Computed values

Hg$_{2}$P$_{2}$O$_{7}$·2H$_{2}$O (P$\bar{1}$, triclinic), $\mathrm{H_{i}}$ by HSE06 => (+/-) transition level above the valence band 3.21 eV, (+/-) transition level below the conduction band 0.56 eV
Rb₂ThF₆ (P6̄2m), F interstitial (Fᵢ) by HSE06 => (+/0) donor level above the valence band 0.92 eV, (+/0) donor level below the conduction band 7.81 eV, (0/-) acceptor level above the valence band 2.08 eV, (0/-) acceptor level below the conduction band 6.64 eV
La$_{3}$AgSiS$_{7}$ (P6$_{3}$, hexagonal), $\mathrm{Zr_{La}}$ by HSE06 (remark: further charges may be stable) => (+/0) donor level above the valence band 2.14 eV, (+/0) donor level below the conduction band 0.65 eV
In$_{2}$AlN$_{3}$ (indium aluminum nitride) (Cmc2$_{1}$, orthorhombic), $\mathrm{H_{i}}$ by r2SCAN with HSE06 band edges => (+/0) donor level above the valence band 2.04 eV, (+/0) donor level below the conduction band 0.02 eV
Ba3SnP3 (P21/c), interstitial H by HSE06 => (+/-) transition level above the valence band 0.66 eV, (+/-) transition level below the conduction band 0.72 eV
SrSb$_{2}$F$_{12}$ (P$\bar{1}$, triclinic), $\mathrm{O_{F}}$, Wyck. 2i, x/a = 0.44, y/b = 0.79, z/c = 0.09 by r2SCAN+rVV10 with HSE06 band edges => (0/-) acceptor level above the valence band 4.17 eV, (0/-) acceptor level below the conduction band 3.08 eV
SrIn2S4 (Fddd), Sr on In's site, site 32h at 0.09 0 0.95 by r2SCAN+rVV10 with HSE06 band edges (remark: further charges may be stable) => (0/-) acceptor level above the valence band 1.02 eV, (0/-) acceptor level below the conduction band 2.20 eV
magnesium monoxide, $\mathrm{Ti_{Mg}}$-$\mathrm{V_{O}}$ complex by r²SCAN => (3+/2+) triple donor level above the valence band 1.78 eV, (2+/+) double donor level above the valence band 2.62 eV, (+/0) donor level above the valence band 3.84 eV, (0/-) acceptor level above the valence band 5.40 eV